Compound	System	Theory	Remark	Result
gaseous ClF4	name: chlorine tetrafluoride	binary-encounter-Bethe (BEB) theory on Hartree-Fock orbitals with an ωB97M-V threshold	not checked against measurements	peak total electron-impact ionisation cross-section 6.41 Å²; electron impact energy at maximum σ_ion 122 eV
gaseous WF2Cl2	name: dichlorodifluorotungsten	binary-encounter-Bethe (BEB) theory on Hartree-Fock orbitals with an ωB97M-V threshold	not checked against measurements; Hartree-Fock's electronic state may differ from DFT's	peak total electron-impact ionisation cross-section 11.7 Å²; electron impact energy at maximum σ_ion 85 eV
gaseous GeCl3(NMe2)	name: trichloro(dimethylamino)germane	binary-encounter-Bethe (BEB) theory on Hartree-Fock orbitals with an ωB97M-V threshold	not checked against measurements	peak total electron-impact ionisation cross-section 18.9 Å²; electron impact energy at maximum σ_ion 74 eV
gaseous ZrEt	name: ethylzirconium	binary-encounter-Bethe (BEB) theory on Hartree-Fock orbitals with an ωB97M-V threshold	not checked against measurements; Hartree-Fock's electronic state may differ from DFT's; a ground state's spin is unsure	peak total electron-impact ionisation cross-section 12.2 Å²; electron impact energy at maximum σ_ion 58 eV
gaseous AlMeCl	name: chloro(methyl)aluminium	binary-encounter-Bethe (BEB) theory on Hartree-Fock orbitals with an ωB97M-V threshold	not checked against measurements	peak total electron-impact ionisation cross-section 9.50 Å²; electron impact energy at maximum σ_ion 63 eV
gaseous AsH(SiH3)	name: hydrido(silyl)arsenic	binary-encounter-Bethe (BEB) theory on Hartree-Fock orbitals with an ωB97M-V threshold	not checked against measurements	peak total electron-impact ionisation cross-section 9.06 Å²; electron impact energy at maximum σ_ion 56 eV
gaseous Rh(CO)(NH3)	name: ammine(carbonyl)rhodium	binary-encounter-Bethe (BEB) theory on Hartree-Fock orbitals with an ωB97M-V threshold	not checked against measurements; Hartree-Fock's electronic state may differ from DFT's	peak total electron-impact ionisation cross-section 11.9 Å²; electron impact energy at maximum σ_ion 81 eV
gaseous Zr(OiPr)2	name: diisopropoxozirconium	binary-encounter-Bethe (BEB) theory on Hartree-Fock orbitals with an ωB97M-V threshold	not checked against measurements; Hartree-Fock's electronic state may differ from DFT's; a ground state's spin is unsure; spin-contaminated	peak total electron-impact ionisation cross-section 24.0 Å²; electron impact energy at maximum σ_ion 74 eV
gaseous SnMe3Ph	name: trimethyl(phenyl)tin	binary-encounter-Bethe (BEB) theory on Hartree-Fock orbitals with an ωB97M-V threshold	not checked against measurements	peak total electron-impact ionisation cross-section 25.2 Å²; electron impact energy at maximum σ_ion 70 eV
gaseous CF3CF=CH2	name: 2,3,3,3-tetrafluoropropene	binary-encounter-Bethe (BEB) theory on Hartree-Fock orbitals with an ωB97M-V threshold	-	peak total electron-impact ionisation cross-section 8.64 Å²
gaseous CoH(CO)	name: carbonylhydridocobalt	binary-encounter-Bethe (BEB) theory on Hartree-Fock orbitals with an ωB97M-V threshold	not checked against measurements; Hartree-Fock's electronic state may differ from DFT's	peak total electron-impact ionisation cross-section 6.48 Å²; electron impact energy at maximum σ_ion 90 eV
gaseous AsBr	name: arsenic monobromide	binary-encounter-Bethe (BEB) theory on Hartree-Fock orbitals with an ωB97M-V threshold	not checked against measurements	peak total electron-impact ionisation cross-section 8.28 Å²; electron impact energy at maximum σ_ion 56 eV
gaseous Si(OH)2(OEt)	name: ethoxodihydroxosilicon	binary-encounter-Bethe (BEB) theory on Hartree-Fock orbitals with an ωB97M-V threshold	not checked against measurements	peak total electron-impact ionisation cross-section 12.7 Å²; electron impact energy at maximum σ_ion 85 eV
gaseous ZrF2(NMe2)2	name: bis(dimethylamido)difluorozirconium	binary-encounter-Bethe (BEB) theory on Hartree-Fock orbitals with an ωB97M-V threshold	not checked against measurements; Hartree-Fock's electronic state may differ from DFT's	peak total electron-impact ionisation cross-section 20.1 Å²; electron impact energy at maximum σ_ion 86 eV
gaseous SiH3F	name: fluorosilane	binary-encounter-Bethe (BEB) theory on Hartree-Fock orbitals with an ωB97M-V threshold	-	peak total electron-impact ionisation cross-section 4.87 Å²
gaseous GeCl2	name: germanium dichloride	binary-encounter-Bethe (BEB) theory on Hartree-Fock orbitals with an ωB97M-V threshold	-	peak total electron-impact ionisation cross-section 9.59 Å²
gaseous Zn(allyl)Cl	name: (allyl)chlorozinc	binary-encounter-Bethe (BEB) theory on Hartree-Fock orbitals with an ωB97M-V threshold	not checked against measurements	peak total electron-impact ionisation cross-section 13.0 Å²; electron impact energy at maximum σ_ion 75 eV
gaseous GaF2(OH)	name: difluoro(hydroxo)gallium	binary-encounter-Bethe (BEB) theory on Hartree-Fock orbitals with an ωB97M-V threshold	not checked against measurements	peak total electron-impact ionisation cross-section 6.04 Å²; electron impact energy at maximum σ_ion 116 eV
gaseous Mg(NH2)(OtBu)	name: amido(tert-butoxo)magnesium	binary-encounter-Bethe (BEB) theory on Hartree-Fock orbitals with an ωB97M-V threshold	not checked against measurements	peak total electron-impact ionisation cross-section 17.4 Å²; electron impact energy at maximum σ_ion 76 eV
gaseous SiEt(OMe)3	name: ethyltrimethoxysilane	binary-encounter-Bethe (BEB) theory on Hartree-Fock orbitals with an ωB97M-V threshold	not checked against measurements	peak total electron-impact ionisation cross-section 20.3 Å²; electron impact energy at maximum σ_ion 83 eV
gaseous Mo(MeCp)(CO)	name: carbonyl(methylcyclopentadienyl)molybdenum	binary-encounter-Bethe (BEB) theory on Hartree-Fock orbitals with an ωB97M-V threshold	not checked against measurements; Hartree-Fock's electronic state may differ from DFT's; a ground state's spin is unsure	peak total electron-impact ionisation cross-section 22.0 Å²; electron impact energy at maximum σ_ion 74 eV
gaseous HCN	name: hydrogen cyanide	binary-encounter-Bethe (BEB) theory on Hartree-Fock orbitals with an ωB97M-V threshold	-	peak total electron-impact ionisation cross-section 3.43 Å²
gaseous SnH3(NEt2)	name: (diethylamido)trihydridotin	binary-encounter-Bethe (BEB) theory on Hartree-Fock orbitals with an ωB97M-V threshold	not checked against measurements	peak total electron-impact ionisation cross-section 18.0 Å²; electron impact energy at maximum σ_ion 70 eV
gaseous RhH(CO)	name: carbonylhydridorhodium	binary-encounter-Bethe (BEB) theory on Hartree-Fock orbitals with an ωB97M-V threshold	not checked against measurements; Hartree-Fock's electronic state may differ from DFT's	peak total electron-impact ionisation cross-section 9.18 Å²; electron impact energy at maximum σ_ion 82 eV